Simulation summary

With r²SCAN+rVV10, we obtain for acetone adsorbed on methylated a-SiO₂ representing SiOCH, with surface densities of 2.8 nm⁻² for Si-CH₃ and 1.4 nm⁻² for OH (1.45 nm² supercell) (remark: not checked against measurements; one patch of a glass that a learned potential made; the slab may have a lower form) a molecular adsorption energy, E(surface + molecule) − E(surface) − E(molecule) of -0.83 eV.